Within r2SCAN+rVV10, the reaction Si-CH3 + CH3OH → Si-OCH3 + CH4 of one molecule with one Si-CH3 bond in OSG (SiCOH) with one methyl group per three Si atoms (modeled as Si₃₀C₁₀O₅₅H₃₀) (at one 1.83 Å bond picked as typical, with the attacked Si bonded to O at 1.61, O at 1.62, O at 1.64 and C at 1.83 Å, and the leaving C to 3 H and 1 Si at angles of 110°, 111° and 112° to the bond, in the product) (remark: the glass is a bond-switching model) is found to have a separation between the Si under attack and the incoming molecule's O of 1.61 angstrom.